When a surface Ge atom (bonded to H and 3 Ge; 0.7 Å below the adsorbate-free surface's top heavy atom) beside intact adsorbed SiH3(NiPr2) on bare (100)-oriented germanium surface with asymmetric dimers in a primitive (2×2) pattern (surface coverage 0.78 nm⁻²) is calculated with r2SCAN ΔSCF on r2SCAN+rVV10 geometries (remark: its lab check passed, but had no case like this; a 3p hole stands in for the 3d one), the Ge 3d5/2 binding energy (referenced to the vacuum level of the adsorbate-free surface, calibrated to one measured line) is 34.12 eV, the germanium 3d5/2 core-electron binding energy shift (ΔCEBE) from the same level in the substrate is 0.32 eV, the Ge 3d5/2 initial-state shift vs. the substrate line is 0.26 eV and the relaxation contribution to the Ge 3d5/2 chemical shift with respect to the substrate peak is 0.06 eV.